{"compound": "CsCoBr3", "space_group": "#194", "method": "r2SCAN+U+rVV10", "atomic volume [A^3/atom]": 30.5}
{"compound": "Ta3Ni3B2P", "space_group": "P-6", "method": "PBE", "theoretical density [g/cc]": 12.08, "energy relative to competing phases [meV/atom]": 90, "cohesion energy [eV/atom]": 6.66, "D(EF) [per eV per atom]": 0.72}
{"compound": "BaZnAsH", "space_group": "#129", "method": "r2SCAN", "theoretical density [g/cc]": 5.43, "energy relative to competing phases [meV/atom]": 81, "cohesion energy [eV/atom]": 2.97}
{"compound": "Ba3TiO5", "space_group": "I4cm", "method": "r2SCAN", "net magnetization [μB per atom]": 0.00}
{"compound": "elemental phosphorus", "space_group": "#139", "method": "optB86b-vdW", "theoretical density [g/cc]": 3.32, "energy relative to competing phases [meV/atom]": 195, "D(EF) [per eV per atom]": 0.47, "experiment": "P (white, I-43m): density 1.823 g/cm³ (given as relative density)"}
{"compound": "Rb5TlO4", "space_group": "P21212", "method": "r2SCAN", "atomic volume [A^3/atom]": 23.9}
{"compound": "RbCuF4", "space_group": "I4/mcm", "system": "double counting: following, kelvin: 600", "method": "PBEsol+DMFT at 600 K, paramagnetic", "band gap of the paramagnetic state from DMFT [eV]": 4.0, "maximum persistent local moment μ_loc (one Cartesian component, paramagnetic DMFT) [μ_B]": 1.8, "largest instantaneous local magnetic moment along one axis from DMFT [μ_B]": 1.83}
{"compound": "Na3CuFeO4", "space_group": "C2221", "method": "r2SCAN", "net magnetization [μB per atom]": 0.44}